Computed values

At the DFT (PBEsol) level, Y6Co13Cu5 (R-3m, No. 166) shows a D_calc of 7.95 g/cc, an E_hull (compound itself excluded from the hull) of 9 meV atom⁻¹ and a density of states at the Fermi energy of 0.98 per eV per atom. According to DFT (r2SCAN), LiAl2O4(311) surface (Fd-3m, No. 227) has a specific surface energy of 1.09 J/m². At the r²SCAN+U level, V2O3 (P-1, No. 2) shows an energy of the lowest non-ferromagnetic order relative to the ferromagnetic state of -13 meV per magnetic atom. At the r²SCAN+U level, MnVF5 (C2/c) shows a D_calc of 3.65 g/cc. According to DFT (r2SCAN), PmUSn3 (Cmmm) has a formation energy per atom of -0.47 eV per atom. At the r²SCAN+U+rVV10 level, CuMnVI6 (P-1, No. 2) (remark: the magnetic order is undecided) shows a max. atomic moment of 4.55 Bohr magnetons, a volume magnetization μ0M of 0.11 T and an energy of the lowest non-ferromagnetic order relative to the ferromagnetic state of -11.5 meV per magnetic atom. According to r²SCAN+rVV10, Bi2ZrO5 (R-3m) has an atomic volume of 13.5 Å^3/atom. At the PBEsol+DMFT at 600 K with a fixed double counting level, La2CoSn4 (Amm2, No. 38) (double counting: fixed, kelvin: 600) shows a magnetic-ion contribution to the states at the poorer edge of the DMFT gap (0 if there is no gap or a wide band sets it) of 0.00 %. According to r²SCAN+rVV10, MgB4O7(001) surface (Iba2, No. 45) has a specific surface energy of 1.02 J/m². According to DFT (r2SCAN), NbFeSn (F-43m, No. 216) has a magnetization M of 0.33 Bohr magnetons per atom. At the r²SCAN+rVV10 level, ordered Cd0.5Zn0.5SnSb2 (I-4, No. 82) shows an atomic volume of 32.7 Å^3/atom. According to PBEsol+DMFT at 600 K with a fixed double counting, TiMnP (Pnma, No. 62) (double counting: fixed, bands: pbesol, kelvin: 600) has a magnetic-ion contribution to the states at the poorer edge of the DMFT gap (0 if there is no gap or a wide band sets it) of 0.00 %.